Calculated properties

DFT-r2SCAN gives W2RuSe4 [P-1] a hole effective mass mh* harmonically averaged over directions of 0.790 m₀.
DFT (LDA) gives a neutral As interstitial in LaY3As4 [Cmmm] (48-atom cell) an average DOS within approximately ±0.4 eV of the Fermi level of 0.165 states/eV per atom.
DFT-PBEsol predicts that a neutral Cd-on-Sc antisite defect (Cd_Sc) in Sc4CdZnO8 [No. 216] (cell size N_atoms = 28) (remark: doubtful: the moment doesn't fit the electron count, so bands are partly filled on this k-mesh) has a computed largest Eg near the Fermi energy of 2.584 eV and a computed HOMO-LUMO energy gap ΔEHL of 0.000 eV.
DFT-HSE06 predicts that a neutral S-on-As antisite defect (S_As) in Sn4AsSeS2 [No. 10] (32 atoms per supercell, pure elements as reference) (remark: doubtful: it includes the strain energy of another functional's geometry) has an E_form of -0.96 eV.